DFT results

With RPBE on rescaled r2SCAN geometries, we obtain for the Al-P pair (Al on Ru's site and P on Ru's site) in hexagonal ruthenium (P6_3/mmc) (96-site supercell, pair separation 4.61 Å, lattice-site separation 4.69 Å, 2 common host neighbors) (remark: the same calculation in r2SCAN missed its lab check on indium's pairs in Cu and Ag; the interaction reaches far, so further shells and periodic images may matter) an E_bind (> 0 attractive, < 0 repulsive) of 0.050 eV.
Calculations on the Ta-O pair (Ta on Al's site and interstitial O) in cubic aluminum (Fm-3m) (108-atom host supercell) with RPBE on rescaled r2SCAN geometries (remark: not checked against measurements; the interaction reaches far, so further shells and periodic images may matter) yield a maximum binding energy among the configurations examined (attraction positive) of 0.082 eV.
With RPBE on rescaled r2SCAN geometries, we obtain for the Ta-S pair (Ta on Cu's site and S on Cu's site) in Cu (Fm-3m) (108-site supercell, 2.46 Å apart, on lattice sites 2.53 Å apart, sharing 4 host neighbours) (remark: the same calculation in r2SCAN missed its lab check on indium's pairs in Cu and Ag; the interaction reaches far, so further shells and periodic images may matter) an E_bind (> 0 attractive, < 0 repulsive) of 0.289 eV.
Calculations on the Cu-O pair (Cu on Ni's site and O off-centre on a vacant Ni site) in cubic nickel monoaluminide (Pm-3m) (CsCl type, 108-site supercell, r = 2.06 Å (lattice-site distance 2.86 Å), 4 common host neighbours, O has 4 Al nearest neighbours) with RPBE on rescaled r2SCAN geometries (remark: not checked against measurements; may include binding to the vacancy beside O) yield an E_bind (> 0 attractive, < 0 repulsive) of 0.039 eV.
Calculations on the Ti-N pair (Ti on Al's site and interstitial N) in cubic ruthenium aluminide (Pm-3m) (CsCl-type structure, 108-site supercell, separation 1.88 Å, 4 shared host neighbours, N with 1 Al and 4 Ru neighbours) with PBEsol on rescaled r2SCAN geometries (remark: not checked against measurements) yield an E_bind (> 0 attractive, < 0 repulsive) of 0.447 eV.
Calculations on the Cu-N pair (Cu on Mo's site and interstitial N) in cubic molybdenum (Im-3m) (supercell of 108 sites, pair distance 2.49 Å, 2 shared host neighbours, N with 5 neighbouring Mo) with RPBE on rescaled r2SCAN geometries (remark: not checked against measurements; the interaction reaches far, so further shells and periodic images may matter) yield an E_bind (> 0 attractive, < 0 repulsive) of 0.094 eV.
With rev-vdW-DF2 on r2SCAN+rVV10 geometries, we obtain for single Hf atom on freestanding GaS monolayer with one S vacancy in the top S layer (remark: the same calculation in r2SCAN+rVV10 missed its lab check; a lower state that displaces an atom of the sheet isn't counted) a binding energy at the most stable site, relative to the free atom (positive = bound) of 5.10 eV and an energy at the most stable site relative to an adatom on the pristine sheet of -3.91 eV.
Calculations on a lone Re atom on a free-standing graphene sheet with a 555777-type double vacancy with RPBE on r2SCAN+rVV10 geometries (remark: the same calculation in r2SCAN+rVV10 missed its lab check) yield a binding energy at the most stable site, relative to the free atom (positive = bound) of 1.19 eV, a saddle-point energy for permeation relative to the free atom of 0.75 eV, an energy at the most stable site relative to an adatom on the pristine sheet of -1.74 eV and a saddle-point energy for permeation through the sheet, relative to an adatom on the pristine sheet of 0.20 eV.